TASK run on MgGe2B12 (No. 12) finished: theoretical Eg,dir^TASK − Eg,fund^TASK = 0.18 eV
r2SCAN run on La4O4S3 (No. 38) finished: total magnetic moment per atom = 0.00 μB/atom